We ran r²SCAN on Au5Zn3In (P63/mcm) and found that its enthalpy of formation is -0.14 eV/atom.
We ran r²SCAN on PrCu2Ge2 (I4/mmm) and found that its enthalpy of formation is -0.58 eV/atom.
When RbBa2TeO6 (P21/c) is calculated with r²SCAN, the enthalpy of formation is -2.04 eV/atom.
When PtGa8O8 (Fm-3m) is calculated with r²SCAN, the enthalpy of formation is -1.75 eV/atom.
When TiOF2 (C2221) is calculated with r2SCAN+rVV10, the enthalpy of formation is -3.57 eV/atom.
We ran r²SCAN on SrMg4Pt2 (P42/mnm) and found that its enthalpy of formation is -0.69 eV/atom.
When La5Rh2Au5 (C2/m) is calculated with r²SCAN, the enthalpy of formation is -0.84 eV/atom.
We ran r²SCAN on SrPdAgAs2 (P4/nmm) and found that its enthalpy of formation is -0.72 eV/atom.
We ran r²SCAN on ScHf2Pt9 (P4/mmm) and found that its enthalpy of formation is -1.16 eV/atom.
We ran r2SCAN+rVV10 on CsH2F (Pmmn) and found that its enthalpy of formation is -1.43 eV/atom.
We ran r²SCAN on MgMnP (P4/nmm) and found that its enthalpy of formation is -0.57 eV/atom.
We ran r2SCAN+U+rVV10 on HgMnSbI6 (P312) and found that its enthalpy of formation is -0.41 eV/atom.
When MgHfNiRh (F-43m) is calculated with r²SCAN, the enthalpy of formation is -0.57 eV/atom.
We ran r²SCAN on LiEuLuSe3 (C2/m) and found that its enthalpy of formation is -2.02 eV/atom.
When Pt2ZnSi2 (C2/m) is calculated with r²SCAN, the enthalpy of formation is -0.54 eV/atom.
When La6PS5 (C2/m) is calculated with r2SCAN+rVV10, the enthalpy of formation is -2.38 eV/atom.
We ran r²SCAN on HfZrCoCu (F-43m) and found that its enthalpy of formation is -0.22 eV/atom.
When Ca2Pt2Bi3 (C2/m) is calculated with r2SCAN+rVV10, the enthalpy of formation is -0.61 eV/atom.
We ran r²SCAN on Mg6Ga5 (C2/m) and found that its enthalpy of formation is -0.04 eV/atom.
When CaRhIn6 (P4/mmm) is calculated with r²SCAN, the enthalpy of formation is -0.36 eV/atom.
We ran r²SCAN on Ta2Mo13 (P-1) and found that its enthalpy of formation is -0.07 eV/atom.
We ran r²SCAN on TiFeRhSn (F-43m) and found that its enthalpy of formation is -0.48 eV/atom.
We ran r²SCAN on Sc6ZrIn3 (P21/m) and found that its enthalpy of formation is -0.34 eV/atom.
When Na2MgMnF6 (P21/c) is calculated with r2SCAN+U, the enthalpy of formation is -3.25 eV/atom.
We ran r²SCAN on Y4P3Se (I4/mmm) and found that its enthalpy of formation is -1.98 eV/atom.
When CdMnIn4Se8 (P-4) is calculated with r2SCAN+rVV10, the enthalpy of formation is -0.73 eV/atom.
When SrNi6P2 (Cmmm) is calculated with r²SCAN, the enthalpy of formation is -0.46 eV/atom.
We ran r²SCAN on K2MgPuS4 (P2/m) and found that its enthalpy of formation is -1.70 eV/atom.
When Ag5Ga (C2/m) is calculated with r²SCAN, the enthalpy of formation is 0.01 eV/atom.
When Bi4SbS7 (Cm) is calculated with r2SCAN+rVV10, the enthalpy of formation is -0.34 eV/atom.
We ran r²SCAN on La3IrIn (P21/m) and found that its enthalpy of formation is -0.66 eV/atom.
When Ca8Zn2Al (Immm) is calculated with r²SCAN, the enthalpy of formation is -0.06 eV/atom.